Computed values

- amorphous SiO2 with 4.1 OH per nm², band of the symmetric C-H stretch of CH3 bonded to N (one mode per cell) at the reacting site after the step O-H* + (O)2Hf(NEtMe)2* → (O)3Hf(NEtMe)* + HNEtMe (earlier: Hf(NEtMe)4 binds at O-H and loses NEtMe as HNEtMe, then the grafted group loses NEtMe as HNEtMe to another O-H), 1.5 nm² cell: r²SCAN+rVV10 (remark: not checked against measurements; one small patch, and a learned potential made the glass; the product may have lower forms) IR intensity per cell with the field normal to the surface 50 km/mol